Calculated properties

B2 C2 Ce1 (space group P4/mbm) was studied in GGA-PBE, where its density equals 5.66 g/cm³, its energy above competing phases equals -6 meV/atom, its cohesive energy equals 6.95 eV/atom and its states at Fermi level equals 0.98 per eV per atom.

Cr1 K2 O6 Re1 (space group P63mc) was studied in r2SCAN+U, where its density equals 5.25 g/cm³.

C8 I2 Ru4 Y5 (space group C2/m) was studied in GGA-PBE, where its density equals 5.82 g/cm³, its energy above competing phases equals 80 meV/atom, its cohesive energy equals 6.32 eV/atom and its states at Fermi level equals 0.37 per eV per atom.

K1 P1 Zn1 (space group P63/mmc) was studied in r²SCAN, where its density equals 3.12 g/cm³ and its energy above competing phases equals -106 meV/atom.

Within r²SCAN, As2 Cu1 Lu1 Zn1 (space group P3m1) is found to have a density of 8.00 g/cm³, an energy above competing phases of 25 meV/atom and a cohesive energy of 3.83 eV/atom.

BaRh2Ge2 (space group I4/mmm) was studied in r2SCAN+rVV10, where its density equals 7.73 g/cm³, its energy above competing phases equals -101 meV/atom, its cohesive energy equals 5.22 eV/atom and its states at Fermi level equals 0.22 per eV per atom.

Cl3 O1 W1 (space group P42/mnm) was studied in r2SCAN+rVV10, where its density equals 4.70 g/cm³, its energy above competing phases equals -21 meV/atom and its cohesive energy equals 4.52 eV/atom.

Within r²SCAN, Fe1 N2 Th1 (space group P4/mmm) (no spin) is found to have a density of 10.53 g/cm³, a cohesive energy of 6.02 eV/atom and a states at Fermi level of 1.009 per eV per atom.